Cu2 Mn1 O8 Ti2 (#31) by HSE06, on the structure from r2SCAN+U → ε_inf 5.45
BaPbHf2S6 (Pmn21) by HSEsol → ε_inf 8.44, frequency of the lowest-lying optic mode at the zone centre 37 1/cm, highest optical phonon frequency for q → 0 including the nonanalytic term 434 1/cm
FeV3O8 (Amm2) by HSE06, on the structure from r2SCAN+U → ε_inf 6.39
Ac1 Be2 O5 Sm1 (#14) by r²SCAN → ε_inf 4.02, frequency of the lowest-lying optic mode at the zone centre -41 1/cm, highest optical phonon frequency for q → 0 including the nonanalytic term 919 1/cm
F4 Li1 Lu1 (#14) by r²SCAN → ε_inf 2.32, frequency of the lowest-lying optic mode at the zone centre 1 1/cm, highest optical phonon frequency for q → 0 including the nonanalytic term 591 1/cm
Ba1 O4 Ru1 (#14) by HSE06, on the structure from r2SCAN → ε_inf 3.49
α-BiFeO3 by HSE06, on the structure from r2SCAN+U+rVV10 → ε_inf 6.43
O8 Sn3 Zn2 (#12) by r2SCANh → ε_inf 3.74, frequency of the lowest-lying optic mode at the zone centre 85 1/cm, highest optical phonon frequency for q → 0 including the nonanalytic term 688 1/cm